Simulation summary

## NV⁻ in strained 3C-SiC (ε = (−2, −2, 0)%, [¹³C] = 2.4%, [²⁹Si] = 4.7%)
VASP (PBE) and PyCCE results
isotropic hyperfine coupling of ¹³C at C1: 50.0 MHz
number of nuclear quantum memories per colour centre: 0.679
T2* (Ramsey): 1.67 µs
Hahn-echo coherence time T2: 1.12 ms

## NV⁻ in diamond with cap Ge at (+2, +2, +2)% strain, 0.8% ¹³C
VASP (PBE) and PyCCE results
isotropic hyperfine coupling of ¹³C at C1: 91.6 MHz
number of nuclear quantum memories per colour centre: 0.232
T2* (Ramsey): 3.13 µs

## NV⁻ in strained 3C-SiC (ε = (−1.5, −1.5, 0)%, [¹³C] = 3%, [²⁹Si] = 6%)
Our DFT code (PBE, 216 sites) and PyCCE results
isotropic hyperfine coupling of ¹³C at C1: 61.4 MHz
number of nuclear quantum memories per colour centre: 1.03
T2* (Ramsey): 0.435 µs
Hahn-echo coherence time T2: 0.959 ms